Task: estimate the r²SCAN result for ErZnAsO (P4/nmm, tetragonal).
Answer: enthalpy of formation -2.06 eV/atom

Task: estimate the HSE result for Zn₃MnCr₈Se₁₆ (R3m, rhombohedral).
Answer: calculated bandgap energy 1.26 eV

Q: What does r²SCAN give for FeCo₄ (I4/m, tetragonal)?
A: The atomic volume is 11.1 Å³ per atom.

Task: estimate the r²SCAN result for BaSrMgSi₂O₇ (P2₁, monoclinic).
Answer: magnetic moment per atom 0.00 Bohr magnetons per atom